First-principles data

amorphous In-Zn mixed oxide with a molar In-to-Zn ratio of 1:3, Zn atom (bonded to 4 O; 3.62 Å from the defect) at an O vacancy holding one H (charge -1; as H on metal; the missing O was bonded to 3 In and 1 Zn; nearest metals In at 1.7 Å, Zn at 2.0 Å, Zn at 2.2 Å, Zn at 2.7 Å and Zn at 3.0 Å) by r2SCAN meta-GGA (remark: such values missed their lab check; a learned potential made the glass; it may ionize in a larger cell; metals trap two of the electrons, and in HSE06 such forms are almost never as stable as charge +1) -> ⁶⁷Zn quadrupolar coupling constant C_Q 13.2 MHz, electric-field-gradient (EFG) asymmetry η 0.79
reduced-density amorphous InGaZnO4 (ρ = 5.24 g cm⁻³), Zn atom (bonded to 4 O; 2.85 Å from the defect) at interstitial H (charge +1; as a hydroxyl; nearest metals Ga at 2.4 Å, Ga at 2.5 Å, Zn at 2.9 Å, Zn at 3.1 Å and Ga at 3.2 Å) by HSE06 on r²SCAN geometries (remark: such values missed their lab check; a learned potential made the glass) -> ⁶⁷Zn quadrupolar coupling constant C_Q 21.5 MHz
amorphous oxide with a metal composition of In:Ga:Zn = 1:2:1, Zn atom (neighbours O at 1.92, 2.04 and 2.05 Å; H at 1.61 Å; nearest metal Ga at 3.00 Å; 1.61 Å from the defect) at interstitial H (charge -1; as H on metal; nearest metals Zn at 1.6 Å, In at 2.2 Å, Ga at 2.2 Å, Ga at 3.3 Å and Zn at 3.6 Å) by HSE06 on r²SCAN geometries (remark: such values missed their lab check; a learned potential made the glass; usually not the lowest form at this charge; includes a lasting rearrangement of the glass) -> ⁶⁷Zn quadrupolar coupling constant C_Q -28.0 MHz, electric-field-gradient (EFG) asymmetry η 0.37
amorphous oxide with a metal composition of In:Ga:Zn = 1:1:4, Zn atom (bonded to 4 O; to 5 O without the defect; 3.80 Å from the defect) at an O vacancy (charge 0; the missing O was bonded to 2 Ga and 1 Zn; nearest metals Ga at 1.4 Å, Ga at 1.6 Å, Zn at 1.7 Å, Ga at 3.1 Å and Ga at 3.5 Å) by r2SCAN meta-GGA (remark: such values missed their lab check; a learned potential made the glass) -> ⁶⁷Zn quadrupolar coupling constant C_Q -8.2 MHz, electric-field-gradient (EFG) asymmetry η 0.63